With HSE06, we obtain for substitutional Al_Hf in a W(110)/m-HfO2(010)/W(110) stack with 5.6 excess O atoms per nm² (10.6 Å from the electrode's outer plane at interface 2, in the monoclinic HfO2, at a site bonded to 7 O, 9.4×10¹³ per cm²) (remark: one site in one model) an equilibrium defect charge state at the electrode's Fermi level of -1 e, a number of electrons transferred from the defect to the electrode (Bader) of -0.42, a nearest-neighbour distance of the Al atom (Al–O) of 1.85 Å and a Bader charge on Al of 2.59 e. Calculations on the HI/Ru(0001) adsorption system with detailed balance with unit sticking on r²SCAN+rVV10//rev-vdW-DF2 (remark: the same calculation in rev-vdW-DF2 missed its lab check on binding energies; some starts fell apart, so it may be short-lived) yield a log10 of the desorption rate constant in s⁻¹ at 200 °C of 5.5, a log10 of the desorption rate constant in s⁻¹ at 300 °C of 7.0 and a log10 of the desorption rate constant in s⁻¹ at 400 °C of 8.1. With a collision-limit estimate on PBE0-D3(BJ), we obtain for the gas-phase reaction Sb(nPr)3 → Sb(nPr)2 + nPr (remark: not checked against measurements) an upper-limit estimate of log10(k_∞ / s⁻¹) at T = 200 °C of -4.7, an upper-limit estimate of log10(k_∞ / s⁻¹) at T = 300 °C of -0.3 and an upper-limit estimate of log10(k_∞ / s⁻¹) at T = 400 °C of 2.9. With r²SCAN+rVV10, we obtain for the etch step *WF4 + *F → WF5(g) (the W is an adatom, and takes F from the terrace) on F-covered W(110) (8.0 F atoms per nm² on the terrace) (1.13 nm² cell) a ΔZPE of the barrier of -0.01 eV. With HSE06 on r²SCAN geometries, we obtain for an O atom (bonded to 4 In; 3.81 Å from the defect) at an O vacancy holding one H (charge +1; as H on metal; the missing O was bonded to 2 In and 2 Ga; nearest metals Ga at 2.1 Å, In at 2.2 Å, In at 2.2 Å, Ga at 2.4 Å and In at 3.5 Å) in a-In–Ga–Zn–O with cation ratio In:Ga:Zn = 3:2:1 (remark: such values missed their lab check; a learned potential made the glass; the sign means little, as η is near 1) a ¹⁷O quadrupole coupling C_Q (eQV_zz/h) of -2.03 MHz. With LAK on r²SCAN geometries, we obtain for an O atom (bonded to 2 In, 1 Ga and 1 Zn at 1.93 to 2.35 Å) in amorphous In-Ga-Zn oxide (In:Ga:Zn = 5:1:6) (defect-free, quenched sample 1) (remark: such values missed their lab check; a learned potential made the glass) a ¹⁷O quadrupole coupling C_Q (eQV_zz/h) of 3.28 MHz. With PBEsol, we obtain for wurtzite Ga0.75Sc0.25N with In on 4.17% of the cation sites (stress-free, one quasi-random Ga34Sc12In2N48 cell, single domain) (remark: not checked against measurements) an e33 of 1.48 C/m2, an e31 of -0.51 C/m2, an e15 of -0.28 C/m2 and an e31,f of -1.19 C/m2. Calculations on the reactant complex of the gas-phase ligand exchange Cu(iPr-amd) + SiH3N(CH3)2 → Cu(N(CH3)2) + SiH3N(C(CH3)(NCH(CH3)2))(CH(CH3)2) (singlet; iPr-amd: N,N'-diisopropylacetamidinate) with ωB97M-V//ωB97X-D3(BJ) (remark: not checked against measurements) yield an enthalpy relative to the separated reactants at 298 K of -115.7 kJ/mol. Calculations on an In atom (bonded to 5 O; 3.66 Å from the defect) at an O vacancy (charge 0; the missing O was bonded to 1 In, 1 Ga and 1 Zn; nearest metals Ga at 1.7 Å, In at 1.8 Å, Zn at 2.5 Å, Zn at 3.3 Å and Zn at 3.5 Å) in a-In–Ga–Zn–O with cation ratio In:Ga:Zn = 1:3:6 with LAK on r²SCAN geometries (remark: such values missed their lab check, which had only other elements; a learned potential made the glass) yield a nuclear quadrupole interaction constant C_Q(¹¹⁵In) of 214 MHz. With r²SCAN, we obtain for Cu on the N site in hexagonal Al1 N1 Ti2 (P6_3/mmc) (remark: not checked against measurements) a solution energy of Cu relative to bulk Cu and N2 of 7.65 eV. Calculations on gaseous MoOCl4 (name: tetrachlorooxomolybdenum) with ωB97M-V//ωB97X-D3(BJ) yield a Cl(3p) character of the hole left by vertical ionisation of 100 % and a √⟨r²⟩ of the orbital emptied upon vertical ionization of 2.3 Å. Calculations on Cl occupying the oxygen site in a-InGaZnO4 (charge +1, as a chloride ion, with Cl bonded to Ga at 2.27 Å, Zn at 2.36 Å) with r²SCAN (remark: a learned potential made the glass) yield a highest harmonic frequency from a partial Hessian of the defect atoms only of 277 cm-1 and a Bader charge of that Cl of -0.61 e.